First-principles data

crystal, symmetry, system, method, remark, result
SrAuAg, Pnma, "Ba atom occupying a Sr lattice site (Ba_Sr), 1 in 8", DFT (r2SCAN), -, electronic density of states near the Fermi level (within about 0.4 eV) 0.322 states/eV per atom
In3BiTe4, Pmmn, "Mg atom occupying an In lattice site (Mg_In) (site 2 of 2), 1 in 12", hybrid DFT (HSE06), -, electronic density of states near the Fermi level (within about 0.4 eV) 0.369 states/eV per atom
NbNi7, P-6m2, "neutral Ni vacancy defect (Vac_Ni) (site 3 of 3), 24-atom cell", DFT (r2SCAN), "doubtful: the average over energy may be far from the value at the Fermi level itself, and can even change the other way", electronic density of states near the Fermi level (within about 0.4 eV) 1.356 states/eV per atom
ordered PuAs0.75P0.25, Pm-3m, "Zn atom occupying a P lattice site (Zn_P), 1 in 4", optPBE-vdW, -, electronic density of states near the Fermi level (within about 0.4 eV) 2.854 states/eV per atom; spin polarisation of the electronic states near the Fermi level 96.58 %; net spin magnetization integrated over the cell 82.89 μ_B; highest spin magnetic moment among all atomic sites 5.112 μ_B
SrAg4In8, C2/m, "neutral interstitial H (H_i), 26-atom cell", r²SCAN+SOC, -, electronic density of states near the Fermi level (within about 0.4 eV) 0.299 states/eV per atom
Ti2Nb2CN3, C2/m, -, v2-sregTM, -, electronic density of states near the Fermi level (within about 0.4 eV) 0.347 states/eV per atom
Hf2NbAg, P4/mmm, "neutral Hf vacancy defect (Vac_Hf), 32-atom cell", HSEsol, -, electronic density of states near the Fermi level (within about 0.4 eV) 0.798 states/eV per atom
Ni2Cu4Al9, P-3m1, "Fe atom occupying a Ni lattice site (Fe_Ni), 1 in 6", DFT-PBEsol, -, electronic density of states near the Fermi level (within about 0.4 eV) 0.228 states/eV per atom
Cu3SbSe4, I-42m, "Ta atom occupying a Cu lattice site (Ta_Cu) (site 2 of 2), 1 in 12", DFT-PBEsol, -, electronic density of states near the Fermi level (within about 0.4 eV) 0.386 states/eV per atom
VMoSi, P-62m, -, BLYP, -, electronic density of states near the Fermi level (within about 0.4 eV) 0.614 states/eV per atom
ordered WGe0.75Si1.25, Amm2, -, DFT-PBEsol, -, electronic density of states near the Fermi level (within about 0.4 eV) 0.188 states/eV per atom
Ba2Mg3Si4, P-1, -, rMS-RPBEl, -, electronic density of states near the Fermi level (within about 0.4 eV) 0.258 states/eV per atom
Ta2VW3, P4/mmm, -, HISS, -, electronic density of states near the Fermi level (within about 0.4 eV) 0.672 states/eV per atom
Ba2TaAs3, Cmcm, -, HISS, -, electronic density of states near the Fermi level (within about 0.4 eV) 0.203 states/eV per atom
V2Pt2SSe7, Pm, "neutral Se vacancy defect (Va_Se) (site 6 of 7), 24-atom cell", r²SCAN+D3(BJ), -, electronic density of states near the Fermi level (within about 0.4 eV) 0.283 states/eV per atom; spin polarisation of the electronic states near the Fermi level 32.15 %; net spin magnetization integrated over the cell 2 μ_B; highest spin magnetic moment among all atomic sites 1.277 μ_B
MoRh3Al2, P4/mmm, "Cu atom occupying a Rh lattice site (Cu_Rh) (13-fold site), 1 in 12", hybrid DFT (HSE06), -, electronic density of states near the Fermi level (within about 0.4 eV) 0.303 states/eV per atom